Calculated properties

Formula; Case; Functional; Remark; Hafnium 4f7/2 core-electron binding energy shift (ΔCEBE) from the same level in the substrate [eV]
bare a-HfO2; "surface Hf atom (bonded to 5 O, and to O of the adsorbate; 1.9 Å below the adsorbate-free surface's top heavy atom) beside reacted MeOH (split into CH3O (on Hf) and H (on O)), areal coverage of 0.84 per square nanometer"; PBEsol ΔSCF on r²SCAN+rVV10 geometries; "its lab check passed, but had no case like this; one small patch, and a learned potential made the glass; other products may be lower; less sure for a transition metal in a compound"; -0.40